| crystal | system | functional | work function change on adsorption [eV] |
|---|---|---|---|
| CF4 adsorbed on bare Al(111) | coverage 0.91 per nm², intact | r2SCAN+rVV10 | -0.06 |